Simulation summary

Formula & Symmetry & System & Method & Remark & Result \\
\hline
Ni3Lu2Si5 & Ibam, #72 & r²SCAN meta-GGA geometry, axes labelled b, a, c from longest to shortest & LAK + Boltzmann transport with a constant mean free path & the same calculation in r2SCAN missed its lab check & nH(295 K) from the magnitude of the mean Hall coefficient 0.732 ×10²² cm⁻³; carrier Hall mobility normalised to a mean free path of 1 nm at 295 K 3.69 cm² V⁻¹ s⁻¹ \\
methylated a-SiO2 representing SiOCH, with surface densities of 2.8 nm⁻² for Si-CH3 and 1.4 nm⁻² for OH & - & reaction O-H* + Ru(C6H6)(chd) → O-Ru(C6H6)(chd·H)* (Ru(C6H6)(chd) = (benzene)(1,3-cyclohexadiene)ruthenium) at a full inhibitor layer of bis(dimethylamino)dimethylsilane (bound by SiMe2(NMe2)2 + H* → SiC4H12N* + C2H7N; 0.7 per nm²), supercell area of 1.45 nm² & r²SCAN+rVV10 & a spectator ligand has slipped on or left its metal; one patch of a glass that a learned potential made; the slab may have a lower form & reacting H-C distance at the transition state 1.49 Å; reacting Ru-O distance at the transition state 2.24 Å; reacting O-H distance at the transition state 1.36 Å; reacting Ru-C distance at the transition state 2.18 Å \\
splitting of SiH3SiH* into SiH3* and SiH* on the tetragonal MoSi2(112) surface with silicon as the outermost layer & - & - & rev-vdW-DF2 & this method missed its lab check & energy barrier for the surface reaction from the adsorbed initial state 0.63 eV \\
BCl3/hydroxylated wz-ZnO(0001) with a bridging OH coverage of 5.6 nm⁻² & - & coverage 0.92 per nm², reacted: split into BCl (on O) and 2 × Cl (on Zn), 2 B-Cl bonds opened & HSE06-D3//r²SCAN+rVV10 & not checked against measurements; the slab has an unscreened polarization field; other products may be lower & E_ads for reactive adsorption from the gas phase (negative if exothermic) -5.48 eV \\
dissociation of gaseous Ir(NH2) into Ir and NH2 & - & - & ωB97M-V//ωB97X-D3(BJ) & not checked against measurements & 0 K bond dissociation energy 3.11 eV \\
a-InGaZnO4 cooled at a rate of 3 × 10¹² K/s & - & Zn atom (bonded to 4 O; 2.99 Å from the defect) at interstitial H (charge +1; as a hydroxyl; nearest metals Zn at 2.3 Å, Ga at 2.4 Å, In at 2.5 Å, In at 2.8 Å and Zn at 3.0 Å) & r²SCAN & such values missed their lab check; a learned potential made the glass; includes a lasting rearrangement of the glass & QCC C_Q for Zn-67 21.5 MHz; asymmetry parameter η of the electric field gradient tensor 0.07 \\
Pca2_1 Hf0.5Zr0.5O2 (100) slab in vacuum (6 cation layers) & - & polarization along c, alternating Hf and Zr planes, 1 O per 26 Å² cell on each surface replaced by 2 F each & r²SCAN on r²SCAN+rVV10 geometries & not checked against measurements & surface energy (mean of both faces, relative to the crystal and free HF and H2O at 0 K) -0.07 J m⁻²; excess energy over the bulk monoclinic (P21/c) polymorph and free HF and H2O molecules at 0 K 35.6 meV per cation; polymorph energy of the bulk from which the slab was cut, measured from the monoclinic (P21/c) bulk 54.6 meV per cation; reaction energy relative to the bare film per O replaced by 2 F, consuming HF and releasing H2O (negative if favorable) -2.664 eV; vacuum level difference between the polar faces (positive minus negative) -0.20 eV \\
dissociation step *CC(O)C(O)O → *CCO + *CO2 on the (111) facet of Cu & - & - & RPBE//rev-vdW-DF2 & - & energy barrier for the surface reaction from the adsorbed initial state 0.06 eV \\
reaction Si2H6* → SiH3SiH2* + H* on Si-terminated ZrSi2(021) (axes c < a < b) & - & - & RPBE//rev-vdW-DF2 & - & transition-state energy relative to the gas-phase reactant 0.47 eV \\
(Mg, Ta)-codoped w-AlN with Mg on 4.17% and Ta on 2.08% of cation sites & - & no applied stress, one SQS realization with cell contents Al45Mg2TaN48 & GGA-PBEsol & not checked against measurements & a lattice parameter 3.132 Å; lattice parameter c 4.994 Å \\
gas-phase reaction Al(Me-amd)(CH3)2 → Al(CH3)3 + CH3NCNCH3 & - & Me-amd: N,N'-dimethylacetamidinate & r²SCAN-D4//PBE0-D3(BJ) & the same calculation in ωB97M-V missed its lab check on main-group barriers; the saddle lies below the separated products; a bond opens before this saddle, over an unknown barrier & activation enthalpy of an individual reaction step at 298 K 231.6 kJ/mol \\
2H-molybdenum(IV) selenide & - & point defect Zr_Mo & HSE & less sure for a partly filled d or f shell & (-1/-2) CTL above the VBM 0.71 eV; (-1/-2) CTL below the CBM 0.70 eV \\
amorphous 1:3:6 indium-gallium-zinc oxide & - & Zn atom (bonded to 4 O; 2.58 Å from the defect) at interstitial H (charge +1; as a hydroxyl; nearest metals Ga at 2.4 Å, Zn at 2.6 Å, Zn at 2.7 Å, Zn at 2.8 Å and Ga at 3.2 Å) & r²SCAN & such values missed their lab check; a learned potential made the glass & QCC C_Q for Zn-67 18.8 MHz; asymmetry parameter η of the electric field gradient tensor 0.44 \\
bare C54-TiSi2(001) substrate against an amorphous HfO2 substrate with 6.7 × 10¹⁴ OH/cm² & - & initial uptake of tetrakis(dimethylamido)hafnium after the inhibitor pyridine (100 Pa; a full layer wherever it stays), precursor pressure at the surface 10 Pa & transition-state theory on r²SCAN+rVV10 (no better than guessing on published processes) & this method missed its lab check on sticking probabilities; first steps on ideal surfaces, not a film's selectivity; one patch of a glass that a learned potential made; the slab has a lower form; this approach missed its lab check on selectivity; uptake on TiSi2(001) is rough & log10(rate on TiSi2(001) / rate on HfO2) at 150 °C -33.0; log10(rate on TiSi2(001) / rate on HfO2) at 250 °C -28.8; log10(rate on TiSi2(001) / rate on HfO2) at 350 °C -26.0 \\
bare Mo(110) surface & - & reaction MoOF4 → MoOF3* + F* at a full inhibitor layer of bis(dimethylamino)dimethylsilane (bound by SiMe2(NMe2)2 → SiC6H17N2* + ½ H2; 2.0 per nm²), less one molecule per cell,, supercell area of 1.54 nm² & r²SCAN+rVV10 & - & net Bader charge of the reacting F atom at the TS -0.75 e \\
Si(100)-(2×1), with one H on each dimer atom & - & reaction Si-H* + Ru(EtCp)(dmpd) → Si-Ru(dmpd)* + EtCpH (with further changes of bonds; Ru(EtCp)(dmpd) = (2,4-dimethylpentadienyl)(ethylcyclopentadienyl)ruthenium), 1.18 nm² cell & r²SCAN+rVV10 & this method missed its lab check on barriers; a lower path may exist; crowded by its periodic images; the saddle covers only part of the step & activation barrier from the adsorbed state 1.66 eV \\
amorphous 5:1:6 indium-gallium-zinc oxide & - & nearest metal to an H on metal at an O vacancy holding one H (charge +1) & LAK on r²SCAN geometries & such values missed their lab check; a learned potential made the glass & mean abs(C_Q) of ⁷¹Ga for 4 sites with Ga as that atom 14.8 MHz; lowest absolute value of e²qQ/h (C_Q) for ⁷¹Ga among 4 such sites occupied by gallium 13.4 MHz; ⁷¹Ga nuclear quadrupole coupling constant C_Q (largest absolute value, 4 sites with Ga in that position) 16.5 MHz; 1σ dispersion of the absolute quadrupole coupling constant C_Q of gallium-71 over 4 sites occupied by gallium 1.5 MHz \\
gaseous Ru(allyl)Cl(CO)3 & - & name: (allyl)tricarbonylchlororuthenium & ωB97X-D3(BJ) & - & Ru partial atomic charge (Hirshfeld) 0.33 e; allyl Hirshfeld charge -0.03 e; Cl partial atomic charge (Hirshfeld) -0.35 e; lowest carbonyl ligand Hirshfeld charge q(CO) -0.02 e; Hirshfeld charge of the most positive CO ligand 0.03 e \\
bare TiN(100) & - & tricarbonyl(trimethylenemethane)ruthenium adsorbed on a full inhibitor layer of acetylacetone (enol) (bound by Hacac → C5H7O2* + ½ H2; 3.4 per nm²), less one molecule per cell,, 1.78 nm² cell & transition-state theory on optB88-vdW//r²SCAN+rVV10 & not checked against measurements; its electronic state is in doubt; with estimated vibrations & lg(k_des/s⁻¹), molecular desorption, T = 150 °C 12.9 \\
gaseous Ta(NEt2)2 & - & name: bis(diethylamido)tantalum & ωB97M-V without VV10//ωB97X-D3(BJ) & not checked against measurements & mean electronic polarisability at zero frequency 28.0 Å³ \\
hydroxylated MgO(111), with 13.1 bridging OH per nm² & - & band of the antisymmetric C-H stretch of CH3 bonded to Si (6 modes per cell) at the reacting site after the step O-H* + SiMe3(NMe2) → O-SiMe3* + HNMe2, simulation cell of 0.9 nm² & rev-vdW-DF2 & such values missed their lab check in r2SCAN+rVV10; the product may have lower forms & intensity-weighted mean harmonic frequency 2989 cm-1 \\
rutile SnO2 & P42/mnm & interstitial O, charge +1, C1 but nearly C2 symmetry, local vibrational mode: the highest of 2, mainly a stretch of O-O & HSE06 at r²SCAN's lattice & its lab check passed, but had no case like this & harmonic vibrational wavenumber 1335 cm-1 \\
NH2/NH-terminated amorphous Si3N4 (4.3 NH2/nm², 4.3 NH/nm²) & - & tris(acetylacetonato)ruthenium adsorbed on a full inhibitor layer of acetic acid (bound by AcOH + NH2* → C2H3O2* + NH3; 4.3 per nm²), less one molecule per cell,, supercell area of 1.16 nm² & transition-state theory on rev-vdW-DF2//r²SCAN+rVV10 & not checked against measurements; one patch of a glass that a learned potential made; the slab has a lower form; with estimated vibrations & Arrhenius activation energy for molecular desorption (250 °C) 0.94 eV; lg(k_des/s⁻¹), molecular desorption, T = 150 °C 8.0; lg(k_des/s⁻¹), molecular desorption, T = 250 °C 10.2; lg(k_des/s⁻¹), molecular desorption, T = 350 °C 11.6 \\
p(2×2)-O/Ir(111) (0.25 ML, fcc hollow) & - & surface O atom (bonded to H, and to Si of the adsorbate; 1.7 Å above the adsorbate-free surface's top heavy atom) beside reacted SiH3(NiPr2) (split into C6H14NSi (on Ir and O), 2 × H (on Ir) and OH (with O from the slab, with no bond to the surface)), coverage = 0.98/nm2 & r²SCAN ΔSCF on r²SCAN+rVV10 geometries & its lab check passed, but had no case like this; other products may be lower & O 1s core-level binding energy (CLBE, Fermi-level reference, aligned to one measured peak) 531.14 eV \\